Crystal & Symmetry & Case & Theory & Remark & Result \\
\hline
Cu & Fm-3m & step along [011] on the (100) surface, unreconstructed, one layer high & LDA on rescaled PBEsol geometries & the same calculation in r2SCAN+rVV10 missed its lab check & step formation energy β per unit length extrapolated to infinite terrace width from 3.8–13.9 Å wide terraces 68.0 meV/Å \\
W & Im$\bar{3}$m & step running along the [1$\bar{1}$1] direction on the (110) facet, unreconstructed, monatomic height & RPBE on rescaled PBEsol geometries & the same calculation in r2SCAN+rVV10 missed its lab check & step formation energy β per unit length extrapolated to infinite terrace width from 6.4–14.2 Å wide terraces 174.8 meV/Å \\
Al & Fm$\bar{3}$m & type-B ledge (close-packed, with a triangular microfacet as its riser) on the (111)-oriented surface, unreconstructed, monatomic height & r2SCAN+rVV10 on rescaled PBEsol geometries & this method missed its lab check & step formation energy β per unit length extrapolated to infinite terrace width from 5.7–15.6 Å wide terraces 98.0 meV/Å \\
NiAl & Pm$\bar{3}$m & step (edge ∥ [011]) on the (100) surface (Al termination), unreconstructed, monatomic height & PBEsol & the same calculation in r2SCAN+rVV10 missed its lab check & step formation energy β per unit length extrapolated to infinite terrace width from 4.0–12.1 Å wide terraces 89.4 meV/Å \\
Ir & Fm$\bar{3}$m & step running along the [011] direction on the (100) facet, unreconstructed, monatomic height & r2SCAN+rVV10 on rescaled PBEsol geometries & this method missed its lab check; not converged with the slab's thickness or the k-mesh & step formation energy β per unit length extrapolated to infinite terrace width from 4.1–14.9 Å wide terraces 71.1 meV/Å \\
Ru & P6$_{3}$/mmc & step running along the [$\bar{1}$2$\bar{1}$0] direction on the (10$\bar{1}$0) facet, unreconstructed, monatomic height & PBEsol & the same calculation in r2SCAN+rVV10 missed its lab check & step formation energy β per unit length extrapolated to infinite terrace width from 8.5–16.9 Å wide terraces 96.7 meV/Å \\
RuAl & Pm$\bar{3}$m & step running along the [1$\bar{1}$1] direction on the (110) facet, unreconstructed, monatomic height & r2SCAN+rVV10 on rescaled PBEsol geometries & this method missed its lab check; run without spin, though a magnetic state lies lower & step formation energy β per unit length extrapolated to infinite terrace width from 6.1–13.4 Å wide terraces 169.2 meV/Å \\
Mo & Im$\bar{3}$m & step running along the [$\bar{1}$11] direction on the (211) facet, unreconstructed, monatomic height & PBEsol & the same calculation in r2SCAN+rVV10 missed its lab check; depends on the convention for the terraces' area, here their perpendicular projection & step formation energy β per unit length extrapolated to infinite terrace width from 6.6–15.5 Å wide terraces 69.6 meV/Å \\